DFT results

hafnium-alloyed rutile TiO$_2$ containing 4 Hf in place of Ti per 8 formula units, single SQS, zero stress, space group Cm
functional: r2SCAN+rVV10
remark: not checked against measurements
mean bond length of Ti: 1.958 Å
shortest bond of Ti: 1.847 Å
effective coordination number of Ti: 5.7
largest displacement of Ti from its ideal site: 0.21 Å
mean bond length of Hf: 2.070 Å
shortest bond of Hf: 2.038 Å

rutile cell of 8 TiO$_2$ formula units with 2 Ti replaced with Y and 1 O atom removed, lowest-energy arrangement considered, (101) film with in-plane lattice parameters fixed to those of IrO$_2$, SG P1
functional: r2SCAN+rVV10
remark: not checked against measurements; the rutile cell is partly reconstructed
mean bond length of Ti: 1.898 Å
shortest bond of Ti: 1.761 Å
effective coordination number of Ti: 4.9
largest displacement of Ti from its ideal site: 0.84 Å
mean bond length of Y: 2.292 Å
shortest bond of Y: 2.153 Å

anatase TiO2 with 1 La for Ti and 1 interstitial H in 16 formula units, lowest arrangement found, stress-free, space group Pm
functional: r2SCAN+rVV10
remark: not checked against measurements
mean bond length of Ti: 1.939 Å
shortest bond of Ti: 1.715 Å
effective coordination number of Ti: 5.7
largest displacement of Ti from its ideal site: 0.30 Å
mean bond length of La: 2.337 Å
shortest bond of La: 2.301 Å

anatase TiO2 with 1 In for Ti and 1 interstitial H in 8 formula units, lowest arrangement found, stress-free, space group Cm
functional: r2SCAN+rVV10
remark: not checked against measurements
mean bond length of Ti: 1.942 Å
shortest bond of Ti: 1.839 Å
effective coordination number of Ti: 5.7
largest displacement of Ti from its ideal site: 0.15 Å
mean bond length of In: 2.117 Å
shortest bond of In: 2.046 Å